Simulation summary

Task: estimate the PET-MAD-S 1.6 (machine-learned potential) result for Sc₄PSeS₂ (space group #74).
Answer: formation energy from the elements -1.96 eV/atom